First-principles data

1. monoclinic ordered In0.5Ga0.5P0.25As0.75 (Cm): DFT (PBE) (remark: doubtful: it includes the strain energy of another functional's geometry) enthalpy of formation -0.25 eV/atom
2. marcasite-type OsAs2, +1.5% biaxial strain parallel to (010), zero out-of-plane strain: DFT (PBEsol) reciprocal of the direction-averaged inverse hole effective mass 1.155 m0, total energy per atom referenced to zero strain 10.02 meV/atom, average in-plane stress (σ_xx + σ_yy)/2 (tensile > 0) 6.155 GPa
3. Pr2Cr15Pb2C3 (R-3m): DFT (PBE) enthalpy of formation 0.21 eV/atom
4. AlB3N2P2 (P-6m2): rev-vdW-DF2 enthalpy of formation -0.13 eV/atom
5. monoclinic ordered Cs0.5K0.5GeBr3 (Pm), uniaxially strained by -3% along [100]: DFT (r2SCAN) m_e* 0.55 m0
6. hexagonal magnesium sulfide (P63mc): hybrid DFT (HSE06) calculated lowest direct band-gap energy E_dir 4.559 eV
7. rhombohedral ReAu2Cl6 (R-3): rVV10 (remark: not the ground state; doubtful: the gap is so narrow that the bands may be inverted) m_e* 0.89 m0
8. trigonal CaMn2Sb2 (P-3m1), -0.8% biaxial strain parallel to (0001): BLYP total magnetic moment per atom 0.00 μB/atom
9. Zn2Sn2C3 (R3m): revTPSS (remark: doubtful: it includes the strain energy of another functional's geometry) enthalpy of formation 0.79 eV/atom
10. Si3C (P3m1), +1.6% biaxial strain in the (0001) plane: GFN1-xTB (tight binding) average DOS within approximately ±0.4 eV of the Fermi level 0.167 states/eV per atom, total energy per atom referenced to zero strain 5.817 meV/atom, average in-plane stress (σ_xx + σ_yy)/2 (tensile > 0) 3.483 GPa
11. monoclinic ordered WS0.5Se1.5 (P2/m), +1% biaxial strain parallel to (001): PBE+D3(BJ) total energy per atom referenced to zero strain 2.805 meV/atom, average in-plane stress (σ_xx + σ_yy)/2 (tensile > 0) 2.384 GPa
12. AgCuCl2 (P3m1): AM05 V/N 22.4 Å³ per atom